Calculations on the (11-20) surface of nickeline (NiAs) in P63/mmc (3.6 Å film) with GGA-PBE yield a mean NN distance of 2.330 angstrom, a film thickness measured between the outermost atomic centers of 2.315 angstrom and a shortest interatomic distance of 2.330 angstrom. Calculations on a neutral Pd monovacancy (14-fold site) in Sn2AuPd3 in P-3m1 (36-atom simulation cell, with respect to the elemental phases) with revPBE (remark: doubtful: it includes the strain energy of another functional's geometry) yield a defect formation energy of 0.45 eV. With GGA-PBE, we obtain for the (1 0 1) Ga2NiSe4 surface in I-42m (4.9 Å slab) a total magnetic moment per atom of 0.29 μB/atom. Calculations on the (001) surface of PbF2 in P41212 (6.0 Å film) with r²SCAN yield a mean NN distance of 2.331 angstrom, a film thickness measured between the outermost atomic centers of 4.022 angstrom and a shortest interatomic distance of 2.289 angstrom. With PBE+SOC, we obtain for a (0001) film of K (about 8 Å thick, with Cs for the outermost K) a density of states N(E) averaged over approximately EF ± 0.2 eV of 1.258 states/eV per atom. Calculations on the (0 0 1) pyrite-type iron diselenide surface (11.4 Å slab) with PET-OMat-S (machine-learned potential) yield a surface energy per unit area of 0.78 J/m². When SrHfO3 (cubic perovskite, Pm-3m) is measured, the band gap is 6.1 eV. Calculations on strontium hafnium oxide (SrHfO3) in Cmcm with HSE06@PBE yield a theoretical max. energy gap near EF of 5.795 eV and a theoretical HOMO-LUMO gap of 5.795 eV. With DFT-LDA, we obtain for a two-dimensional structure of MoWSe2Te2 in Pm (number of layers: 2) (remark: doubtful) an ionization potential (IP) of 5.11 eV.